{"compound": "triclinic Ba19Se21", "space_group": "P-1, triclinic", "system": "(210) surface plane, slab: large", "method": "the study of adsorption in HSE06 (starting from r²SCAN+rVV10's structures)", "E_ads(H) from HSE06 [eV]": -0.29}
{"compound": "monoclinic Cu11Ge4Ni", "space_group": "P2_1/m, monoclinic", "system": "(001) surface plane", "method": "the study of adsorption in HSE06 (starting from r²SCAN's structures)", "remark": "on one of two sides that nearly tie", "E_ads(H) from HSE06 [eV]": -0.32}
{"compound": "LiZrTiTaC2S2", "space_group": "R-3m", "system": "(0001) surface", "method": "the study of adsorption in HSE06 (starting from r²SCAN's structures)", "E_ads(H) from HSE06 [eV]": 0.81}
{"compound": "Cr2Ta2O11", "space_group": "R-3m", "system": "(0001) surface", "method": "the study of adsorption in HSE06 (starting from r²SCAN+rVV10's structures)", "E_ads(H) from HSE06 [eV]": -1.12}
{"compound": "monoclinic GaLiMgN4Sr2Zn", "space_group": "P2_1, monoclinic", "system": "(101) surface plane, slab: large", "method": "the study of adsorption in HSE06 (starting from r²SCAN's structures)", "remark": "at this coverage", "E_ads(H) from HSE06 [eV]": -0.69}
{"compound": "K2VSbSe2S3", "space_group": "P21/m", "system": "(011) surface, slab: large", "method": "the study of adsorption in HSE06 (starting from r²SCAN+rVV10's structures)", "E_ads(H) from HSE06 [eV]": -0.16}
{"compound": "hexagonal Mg4O7Zn3", "space_group": "P6_3, hexagonal", "system": "(12-30) surface plane", "method": "the study of adsorption in HSE06 (starting from r²SCAN's structures)", "remark": "at this coverage", "E_ads(H) from HSE06 [eV]": 0.52}
{"compound": "monoclinic Ge4IrNi3", "space_group": "P2_1/m, monoclinic", "system": "(012) surface plane", "method": "the study of adsorption in HSE06 (starting from r²SCAN's structures)", "E_ads(H) from HSE06 [eV]": -0.39, "E_ads(S) from HSE06 [eV]": -0.79, "HSE06 adsorption energy of H relative to that of S [eV]": 0.40}
{"compound": "orthorhombic GaN2Y", "space_group": "Pna2_1, orthorhombic", "system": "(100) surface plane, slab: large", "method": "the study of adsorption in HSE06 (starting from r²SCAN's structures)", "E_ads(H) from HSE06 [eV]": -0.57}
{"compound": "monoclinic CdCu2Mg3Rh2Sb4", "space_group": "Pm, monoclinic", "system": "(100) surface plane", "method": "the study of adsorption in HSE06 (starting from r²SCAN+rVV10's structures)", "E_ads(H) from HSE06 [eV]": -0.25}
{"compound": "Cu2SiS3", "space_group": "C2", "system": "(100) surface, slab: large", "method": "the study of adsorption in HSE06 (starting from r²SCAN's structures)", "remark": "at this coverage", "E_ads(H) from HSE06 [eV]": -0.22}
{"compound": "triclinic As3Ge5Pt8S8", "space_group": "P1, triclinic", "system": "(001) surface plane", "method": "the study of adsorption in HSE06 (starting from r²SCAN's structures)", "remark": "on one of two sides that nearly tie", "E_ads(H) from HSE06 [eV]": -0.32, "E_ads(S) from HSE06 [eV]": 0.89, "HSE06 adsorption energy of H relative to that of S [eV]": -1.21}